Calculated properties

r2SCAN run on MnNiPdPt (Pmmm) finished: calculated band gap = 0.00 eV
r2SCAN+rVV10 run on Ra2PaAs3 (C2/m) finished: occupied As 4p band center relative to the valence band maximum = -1.29 eV